Simulation summary

PW6B95-D3(BJ)//ωB97X-D3(BJ) run on exit-channel complex of the gas-phase TaF₅ + SiH₃ → TaF₄ + SiH₃F abstraction, doublet (remark: not checked against measurements; strong spin-orbit coupling is left out) finished: H(298 K) − ΣH(free reactants, 298 K) = -79.6 kJ/mol
PW6B95-D3(BJ)//ωB97X-D3(BJ) run on the reactant complex of the gas-phase reaction Ru(chd)(CO)2 + Si(OH)2(OSiH3)2 → RuH(OSi(OH)(OSiH3)2)(chd)(CO)2, singlet; second reactant: a molecular model of a geminal silanol; surface modeled: silica; chd: 1,3-cyclohexadiene (remark: not checked against measurements) finished: H(298 K) − ΣH(free reactants, 298 K) = -116.1 kJ/mol
r²SCAN-D4//ωB97X-D3(BJ) run on reactant complex of the gas-phase reaction MoO2Br2 + B(OH)(OSiH3)2 → MoO2(OB(OSiH3)2)Br + HBr, singlet; second reactant: a molecular model of boron's hydroxyl; surface modeled: silica (remark: not checked against measurements) finished: H(298 K) − ΣH(free reactants, 298 K) = -24.2 kJ/mol
r²SCAN-D4//ωB97X-D3(BJ) run on pre-reactive complex in the gas-phase reaction of CH₃CH₂OH with SiF(OSiH₃)₃ to give HF and Si(OSiH₃)₃(OCH₂CH₃), singlet; second reactant: a molecular model of a fluoride; surface modeled: silica (remark: not checked against measurements) finished: H(298 K) − ΣH(free reactants, 298 K) = -32.7 kJ/mol
r²SCAN-D4//ωB97X-D3(BJ) run on exit-channel complex of the gas-phase NbF₅ + SiCl₃ → NbF₄ + SiCl₃F abstraction, doublet (remark: not checked against measurements) finished: H(298 K) − ΣH(free reactants, 298 K) = -107.7 kJ/mol
r²SCAN-D4//ωB97X-D3(BJ) run on product complex of the vapor-phase ligand redistribution ReF₆ + Al(CH₃)₃ → Re(CH₃)F₅ + Al(CH₃)₂F, doublet (remark: not checked against measurements; strong spin-orbit coupling is left out) finished: H(298 K) − ΣH(free reactants, 298 K) = -193.0 kJ/mol
r²SCAN-D4//ωB97X-D3(BJ) run on reactant complex of the gas-phase reaction MoH2Cp2 + Si(OH)(OSiH3)3 → MoH(OSi(OSiH3)3)Cp2 + H2, singlet; second reactant: a molecular model of a lone silanol; surface modeled: silica (remark: not checked against measurements) finished: H(298 K) − ΣH(free reactants, 298 K) = -47.5 kJ/mol
PBE0-D3(BJ)//ωB97X-D3(BJ) run on reactant complex of the gas-phase oxidative addition RhCp(CO) + CH3CH2I → Rh(C2H5)CpI(CO), singlet (remark: not checked against measurements) finished: H(298 K) − ΣH(free reactants, 298 K) = -127.4 kJ/mol
r²SCAN-D4//ωB97X-D3(BJ) run on reactant complex of the gas-phase protolysis Ni(tmeda)Cl2 + HCOOH → Ni(tmeda)(HCOO)Cl + HCl, triplet; tmeda: tetramethylethylenediamine (remark: not checked against measurements) finished: H(298 K) − ΣH(free reactants, 298 K) = -64.7 kJ/mol
PBE0-D3(BJ)//ωB97X-D3(BJ) run on the reactant complex of the gas-phase ligand exchange MoO2F2 + AlH(CH3)2 → MoH(O)2F + Al(CH3)2F, singlet (remark: not checked against measurements) finished: H(298 K) − ΣH(free reactants, 298 K) = -137.0 kJ/mol
r²SCAN-D4//ωB97X-D3(BJ) run on ligand-transfer intermediate in the gas-phase reaction ScBr₃ + AlI₃ → ScBr₂I + AlBrI₂, singlet, with both the old and the new bonds (remark: not checked against measurements) finished: H(298 K) − ΣH(free reactants, 298 K) = -139.7 kJ/mol
PBE0-D3(BJ)//ωB97X-D3(BJ) run on product complex of the gas-phase ligand exchange Nb((CH3)3CN)(N(CH3)2)3 + Al(CH3)3 → Nb((CH3)3CN)(N(CH3)2)2(CH3) + Al(N(CH3)2)(CH3)2, singlet (remark: not checked against measurements) finished: H(298 K) − ΣH(free reactants, 298 K) = -150.8 kJ/mol
PW6B95-D3(BJ)//ωB97X-D3(BJ) run on product complex of the vapor-phase ligand redistribution HfF₄ + TiCl₄ → HfClF₃ + TiCl₃F, singlet (remark: not checked against measurements) finished: H(298 K) − ΣH(free reactants, 298 K) = -55.9 kJ/mol
PBE0-D3(BJ)//ωB97X-D3(BJ) run on intermediate of the gas-phase ligand exchange Rh(C2H4)2(acac) + Al(CH3)3 → Rh(C2H4)2(CH3) + Al(acac)(CH3)2, singlet, with both the old and the new bonds; acac: acetylacetonate (remark: not checked against measurements) finished: H(298 K) − ΣH(free reactants, 298 K) = -68.4 kJ/mol
ωB97M-V//ωB97X-D3(BJ) run on reactant-side complex in the vapor-phase MoOF₄ + Si(NH₂)(OSiH₃)₃ reaction producing Mo(NHSi(OSiH₃)₃)(OH)F₄, singlet; second reactant: a molecular model of an amino group on oxide; surface modeled: silicon oxynitride (remark: not checked against measurements) finished: H(298 K) − ΣH(free reactants, 298 K) = -56.5 kJ/mol
r²SCAN-D4//ωB97X-D3(BJ) run on product adduct of CH₃OH and Si(OH)(OSiH₃)₃ resulting from the gas-phase reaction between H₂O and Si(OCH₃)(OSiH₃)₃, singlet; second reactant: a molecular model of a methoxy group; surface modeled: silica (remark: not checked against measurements) finished: H(298 K) − ΣH(free reactants, 298 K) = -25.7 kJ/mol
PW6B95-D3(BJ)//ωB97X-D3(BJ) run on the product complex of the gas-phase protolysis IrF6 + HN(CH3)2 → Ir(N(CH3)2)F5 + HF, quartet (remark: not checked against measurements; strong spin-orbit coupling is left out) finished: H(298 K) − ΣH(free reactants, 298 K) = -191.8 kJ/mol
ωB97M-V//ωB97X-D3(BJ) run on reactant complex of the gas-phase reaction HN(CH3)2 + SiF(OSiH3)3 → HF + Si(OSiH3)3(N(CH3)2), singlet; second reactant: a molecular model of a fluoride; surface modeled: silica (remark: not checked against measurements) finished: H(298 K) − ΣH(free reactants, 298 K) = -36.2 kJ/mol
ωB97M-V//ωB97X-D3(BJ) run on the reactant complex of the gas-phase protolysis MoH2Cp2 + HCOOH → MoH2(HCOO)Cp + CpH, singlet (remark: not checked against measurements) finished: H(298 K) − ΣH(free reactants, 298 K) = -39.2 kJ/mol
PW6B95-D3(BJ)//ωB97X-D3(BJ) run on prereactive complex in the gas-phase abstraction reaction of TiF₄ with SiCl₃ forming TiF₃ and SiCl₃F, doublet (remark: not checked against measurements) finished: H(298 K) − ΣH(free reactants, 298 K) = -11.7 kJ/mol
ωB97M-V//ωB97X-D3(BJ) run on reactant complex of the gas-phase abstraction Ir(MeCp)(chd) + Cl → Ir(cyclo[C(CH2)CHCHCHCH])(chd) + HCl, doublet; chd: 1,3-cyclohexadiene (remark: not checked against measurements) finished: H(298 K) − ΣH(free reactants, 298 K) = -125.6 kJ/mol
PBE0-D3(BJ)//ωB97X-D3(BJ) run on intermediate in the addition reaction WOCl₄ + BCl₃ → W(BCl₂O)Cl₅ in the gas phase, singlet, with both the old and the new bonds (remark: not checked against measurements) finished: H(298 K) − ΣH(free reactants, 298 K) = 1.1 kJ/mol
ωB97M-V//ωB97X-D3(BJ) run on encounter complex of Ru(CH₂CHCH₂)₂ and SiH₂Cl₂ en route to the oxidative-addition product RuH(CH₂CHCH₂)₂(SiHCl₂) in the gas phase, singlet (remark: not checked against measurements) finished: H(298 K) − ΣH(free reactants, 298 K) = -101.0 kJ/mol
r²SCAN-D4//ωB97X-D3(BJ) run on an intermediate of the gas-phase ligand exchange Rh(Me-amd)(CO)2 + AlH3 → RhH(CO)2 + AlH2(Me-amd), singlet, with both the old and the new bonds; Me-amd: N,N'-dimethylacetamidinate (remark: not checked against measurements) finished: H(298 K) − ΣH(free reactants, 298 K) = -209.9 kJ/mol
PBE0-D3(BJ)//ωB97X-D3(BJ) run on pre-reaction complex of the gas-phase ligand exchange ZrF₄ + Zn(C₂H₅)₂ → Zr(C₂H₅)F₃ + Zn(C₂H₅)F, singlet (remark: not checked against measurements) finished: H(298 K) − ΣH(free reactants, 298 K) = -14.6 kJ/mol
r²SCAN-D4//ωB97X-D3(BJ) run on pre-reaction complex of the gas-phase ligand exchange TaI₅ + AlCl₃ → TaClI₄ + AlCl₂I, singlet (remark: not checked against measurements) finished: H(298 K) − ΣH(free reactants, 298 K) = -53.5 kJ/mol
r²SCAN-D4//ωB97X-D3(BJ) run on reactant complex of the gas-phase reaction Al(CH3CH(CH3)O)(CH3)2 + HOSiH2OSiH2OH → Al(OSiH2OSiH2OH)(CH3CH(CH3)O)(CH3) + CH4, singlet; path: direct proton transfer from the second OH; second reactant: a molecular model of a pair of neighbouring silanols; surface modeled: silica (remark: not checked against measurements) finished: H(298 K) − ΣH(free reactants, 298 K) = -123.1 kJ/mol
ωB97M-V//ωB97X-D3(BJ) run on pre-reaction complex of the gas-phase ligand exchange MoO₂F₂ + Al(CH₃)₂Cl → MoO₂ClF + Al(CH₃)₂F, singlet (remark: not checked against measurements) finished: H(298 K) − ΣH(free reactants, 298 K) = -90.3 kJ/mol
r²SCAN-D4//ωB97X-D3(BJ) run on the reactant complex of the gas-phase reaction MoO2Br2 + Si(O)(OSiH3)2 → MoO2(OSiBr(OSiH3)2)Br, singlet; second reactant: a molecular model of a silanone, which is an Si=O; surface modeled: silica (remark: not checked against measurements) finished: H(298 K) − ΣH(free reactants, 298 K) = -44.7 kJ/mol
r²SCAN-D4//ωB97X-D3(BJ) run on product complex of the gas-phase reaction Al(CH3CH(CH3)O)(CH3)2 + Si(OH)(OSiH3)3 → Al(CH3CH(CH3)O)(CH3)(OH) + Si(CH3)(OSiH3)3, singlet; second reactant: a molecular model of a lone silanol; surface modeled: silica (remark: not checked against measurements) finished: H(298 K) − ΣH(free reactants, 298 K) = -133.5 kJ/mol
ωB97M-V//ωB97X-D3(BJ) (ωB97X-V for some structures) run on the product complex of the gas-phase ligand exchange WOF4 + AlH(CH3)2 → WH(O)F3 + Al(CH3)2F, singlet (remark: not checked against measurements) finished: H(298 K) − ΣH(free reactants, 298 K) = -182.3 kJ/mol
r²SCAN-D4//ωB97X-D3(BJ) run on the product complex of the gas-phase ligand exchange TaCl5 + Al(CH3)3 → Ta(CH3)Cl4 + Al(CH3)2Cl, singlet (remark: not checked against measurements) finished: H(298 K) − ΣH(free reactants, 298 K) = -113.3 kJ/mol